At the LAK on r²SCAN geometries level, a Ga atom (neighbours O at 1.82, 1.84, 1.85 and 1.90 Å; nearest metal Ga at 3.01 Å; 3.55 Å from the defect) at interstitial H (charge +1; as a hydroxyl; nearest metals Ga at 2.4 Å, In at 2.6 Å, Ga at 2.8 Å, Ga at 2.9 Å and Zn at 3.0 Å) in non-crystalline InGaZnO4 (remark: such values missed their lab check; a learned potential made the glass; includes a lasting rearrangement of the glass) shows a ⁷¹Ga C_Q of 25.3 MHz and an EFG tensor asymmetry of 0.31.
According to LAK on r²SCAN geometries, a Ga atom (with a share of the trapped electrons; neighbours O at 1.95, 1.97, 1.99 and 2.17 Å; nearest metal Ga at 2.48 Å; 2.61 Å from the defect) at interstitial H (charge -1; as a hydroxyl; nearest metals Ga at 2.3 Å, Zn at 2.4 Å, Ga at 2.5 Å, Ga at 2.6 Å and Ga at 2.7 Å) in amorphous oxide of Ga and Zn in the atomic ratio 5:1 (remark: such values missed their lab check; a learned potential made the glass; metals trap two of the electrons, and in HSE06 such forms are almost never as stable as charge +1; includes a lasting rearrangement of the glass) has a ⁷¹Ga C_Q of 33.1 MHz and an EFG tensor asymmetry of 0.80.
According to DFT (r2SCAN), a Ga atom (bonded to 5 O; 2.66 Å from the defect) at an O vacancy holding one H (charge +1; as H on metal; the missing O was bonded to 2 In and 2 Ga; nearest metals In at 2.2 Å, Ga at 2.4 Å, Ga at 2.4 Å, In at 2.8 Å and Ga at 3.4 Å) in amorphous oxide of In and Ga in the atomic ratio 1:1 (remark: such values missed their lab check; a learned potential made the glass; the sign means little, as η is near 1) has a ⁷¹Ga C_Q of 13.5 MHz and an EFG tensor asymmetry of 0.90.
At the DFT (r2SCAN) level, a Ga atom (bonded to 4 O; 2.47 Å from the defect) at an O vacancy holding two H (charge +2; as one H on metal and a hydroxyl; the missing O was bonded to 2 Ga and 1 Zn; nearest metals Ga at 1.7 Å, Zn at 1.9 Å, Ga at 2.5 Å, Ga at 3.1 Å and In at 3.5 Å) in amorphous In-Ga-Zn-O (In:Ga:Zn = 1:3:2) (remark: such values missed their lab check; a learned potential made the glass) shows a ⁷¹Ga C_Q of 24.1 MHz and an EFG tensor asymmetry of 0.47.
At the HSE06 on r²SCAN geometries level, a Ga atom (bonded to 4 O; 3.41 Å from the defect) at an O vacancy (charge 0; the missing O was bonded to 2 In and 1 Ga; nearest metals In at 1.8 Å, In at 2.3 Å, Ga at 2.6 Å, Ga at 3.0 Å and Ga at 3.3 Å) in amorphous In-Ga-Zn-O (In:Ga:Zn = 3:2:1) (remark: such values missed their lab check; a learned potential made the glass; it may ionize in a larger cell; the sign means little, as η is near 1) shows a ⁷¹Ga C_Q of -9.4 MHz.
According to LAK on r²SCAN geometries, a Ga atom (bonded to 5 O; 3.97 Å from the defect) at an O vacancy holding two H (charge 0; as two H on metals; the missing O was bonded to 4 Ga; nearest metals Ga at 1.6 Å, Ga at 2.1 Å, Ga at 2.3 Å, Ga at 2.3 Å and Ga at 3.2 Å) in amorphous oxide of In and Ga in the atomic ratio 1:2 (remark: such values missed their lab check; a learned potential made the glass) has a ⁷¹Ga C_Q of -18.5 MHz.
At the LAK on r²SCAN geometries level, a Ga atom (bonded to 4 O; 2.63 Å from the defect) at interstitial H (charge +1; as a hydroxyl; nearest metals Ga at 2.3 Å, Zn at 2.3 Å, Ga at 2.4 Å, Ga at 2.6 Å and Zn at 2.8 Å) in amorphous oxide of Ga and Zn in the atomic ratio 1:1 (remark: such values missed their lab check; a learned potential made the glass) shows a ⁷¹Ga C_Q of -16.7 MHz.
According to HSE06 on r²SCAN geometries, a Ga atom (bonded to 4 O at 1.82 to 1.90 Å) in amorphous In-Ga-Zn-O (In:Ga:Zn = 3:1:2) (defect-free, quenched sample 2) (remark: such values missed their lab check; a learned potential made the glass) has a ⁷¹Ga C_Q of 10.5 MHz.
At the LAK on r²SCAN geometries level, a Ga atom (bonded to 4 O; 2.62 Å from the defect) at interstitial H (charge -1; as a hydroxyl; nearest metals Ga at 2.4 Å, Ga at 2.5 Å, Ga at 2.5 Å, Ga at 2.6 Å and Ga at 2.9 Å) in non-crystalline Ga2O3 (remark: such values missed their lab check; a learned potential made the glass; metals trap two of the electrons, and in HSE06 such forms are almost never as stable as charge +1) shows a ⁷¹Ga C_Q of 21.5 MHz.
According to DFT (r2SCAN), a Ga atom (bonded to 4 O; 3.55 Å from the defect) at an O vacancy holding one H (charge +1; as H on metal; the missing O was bonded to 2 Ga and 1 Zn; nearest metals Ga at 1.8 Å, Zn at 1.9 Å, Ga at 2.6 Å, Ga at 2.7 Å and Ga at 3.7 Å) in amorphous In-Ga-Zn-O (In:Ga:Zn = 2:1:1) (remark: such values missed their lab check; a learned potential made the glass) has a ⁷¹Ga C_Q of 18.2 MHz and an EFG tensor asymmetry of 0.89.
At the HSE06 on r²SCAN geometries level, a Ga atom (neighbours O at 1.88, 1.96, 1.96 and 2.01 Å; H at 1.66 Å; nearest metal In at 2.95 Å; 1.66 Å from the defect) at an O vacancy holding one H (charge -1; as H on metal; the missing O was bonded to 3 In and 1 Ga; nearest metals Ga at 1.4 Å, In at 2.0 Å, In at 2.5 Å, In at 3.6 Å and Ga at 3.9 Å) in amorphous In-Ga-Zn-O (In:Ga:Zn = 3:1:1) (remark: such values missed their lab check; a learned potential made the glass; metals trap two of the electrons, and in HSE06 such forms are almost never as stable as charge +1) shows a ⁷¹Ga C_Q of 14.4 MHz and an EFG tensor asymmetry of 0.27.
At the DFT (r2SCAN) level, a Ga atom (bonded to 5 O; 3.04 Å from the defect) at an O vacancy holding two H (charge +2; as one H on metal and a hydroxyl; the missing O was bonded to 4 In; nearest metals In at 2.1 Å, In at 2.2 Å, In at 2.3 Å, In at 2.6 Å and In at 3.6 Å) in amorphous oxide of In and Ga in the atomic ratio 2:1 (remark: such values missed their lab check; a learned potential made the glass) shows a ⁷¹Ga C_Q of 13.4 MHz and an EFG tensor asymmetry of 0.51.
At the LAK on r²SCAN geometries level, a Ga atom (bonded to 4 O at 1.80 to 1.93 Å) (the lower in coupling of 2 such) in amorphous oxide of Ga and Zn in the atomic ratio 2:1 (defect-free, quenched sample 2) (remark: such values missed their lab check; a learned potential made the glass; the sign means little, as η is near 1) shows a ⁷¹Ga C_Q of -23.6 MHz.
At the LAK on r²SCAN geometries level, a Ga atom (bonded to 4 O at 1.82 to 1.88 Å) (the higher in coupling of 2 such) in amorphous In-Ga-Zn-O (In:Ga:Zn = 2:3:1) (defect-free, quenched sample 1) (remark: such values missed their lab check; a learned potential made the glass; the sign means little, as η is near 1) shows a ⁷¹Ga C_Q of 14.7 MHz.
According to DFT (r2SCAN), a Ga atom (with a share of the trapped electrons; neighbours O at 1.86, 1.86 and 1.92 Å; nearest metal In at 2.61 Å; 2.62 Å from the defect) at an O vacancy holding one H (charge -1; as H on metal; the missing O was bonded to 3 In and 1 Ga; nearest metals In at 2.2 Å, In at 2.2 Å, Ga at 2.6 Å, In at 2.9 Å and In at 3.0 Å) in amorphous In-Ga-Zn-O (In:Ga:Zn = 4:1:1) (remark: such values missed their lab check; a learned potential made the glass; metals trap two of the electrons, and in HSE06 such forms are almost never as stable as charge +1; includes a lasting rearrangement of the glass) has a ⁷¹Ga C_Q of -19.6 MHz and an EFG tensor asymmetry of 0.58.
According to HSE06 on r²SCAN geometries, a Ga atom (bonded to 4 O; 3.48 Å from the defect) at interstitial H (charge +1; as a hydroxyl; nearest metals In at 2.4 Å, Ga at 2.5 Å, Ga at 2.6 Å, Ga at 2.8 Å and Ga at 3.0 Å) in amorphous In-Ga-Zn oxide (In:Ga:Zn = 1:4:1) (remark: such values missed their lab check; a learned potential made the glass) has a ⁷¹Ga C_Q of 12.5 MHz.
According to HSE06 on r²SCAN geometries, a Ga atom (bonded to 4 O and 1 H; to 5 O without the defect; 1.98 Å from the defect) at an O vacancy holding one H (charge -1; as H on metal; the missing O was bonded to 3 Ga; nearest metals Ga at 1.4 Å, Zn at 2.0 Å, Ga at 2.3 Å, Zn at 3.0 Å and Ga at 3.2 Å) in amorphous In-Ga-Zn-O (In:Ga:Zn = 1:2:1) (remark: such values missed their lab check; a learned potential made the glass; metals trap two of the electrons, and in HSE06 such forms are almost never as stable as charge +1) has a ⁷¹Ga C_Q of -21.4 MHz.
At the DFT (r2SCAN) level, a Ga atom (bonded to 4 O at 1.80 to 1.92 Å) in amorphous In-Ga-Zn-O (In:Ga:Zn = 5:1:3) (defect-free, quenched sample 1) (remark: such values missed their lab check; a learned potential made the glass) shows a ⁷¹Ga C_Q of -19.1 MHz and an EFG tensor asymmetry of 0.32.
According to LAK on r²SCAN geometries, a Ga atom (bonded to 4 O; 2.72 Å from the defect) at interstitial H (charge +1; as a hydroxyl; nearest metals Zn at 2.5 Å, Zn at 2.6 Å, Ga at 2.7 Å, In at 2.7 Å and In at 2.9 Å) in amorphous In-Ga-Zn-O (In:Ga:Zn = 2:2:1) (remark: such values missed their lab check; a learned potential made the glass) has a ⁷¹Ga C_Q of 24.6 MHz.
At the DFT (r2SCAN) level, a Ga atom (bonded to 4 O; 2.71 Å from the defect) at an O vacancy holding one H (charge -1; as H on metal; the missing O was bonded to 1 In, 1 Ga and 2 Zn; nearest metals Zn at 1.6 Å, In at 2.0 Å, In at 2.2 Å, Zn at 2.3 Å and Ga at 3.0 Å) in amorphous In-Ga-Zn-O (In:Ga:Zn = 4:2:3) (remark: such values missed their lab check; a learned potential made the glass; it may ionize in a larger cell; metals trap two of the electrons, and in HSE06 such forms are almost never as stable as charge +1) shows a ⁷¹Ga C_Q of 20.3 MHz and an EFG tensor asymmetry of 0.82.
At the DFT (r2SCAN) level, a Ga atom (bonded to 4 O at 1.81 to 1.93 Å) in amorphous In-Ga-Zn-O (In:Ga:Zn = 1:1:2) (defect-free, quenched sample 3) (remark: such values missed their lab check; a learned potential made the glass) shows a ⁷¹Ga C_Q of 19.8 MHz and an EFG tensor asymmetry of 0.50.
At the LAK on r²SCAN geometries level, a Ga atom (bonded to 4 O; 3.36 Å from the defect) at interstitial H (charge -1; as H on metal; nearest metals Zn at 1.5 Å, Zn at 1.9 Å, Zn at 2.3 Å, In at 2.7 Å and Zn at 3.3 Å) in amorphous In-Ga-Zn-O (In:Ga:Zn = 2:1:2) (remark: such values missed their lab check; a learned potential made the glass; usually not the lowest form at this charge; includes a lasting rearrangement of the glass; the sign means little, as η is near 1) shows a ⁷¹Ga C_Q of -8.6 MHz.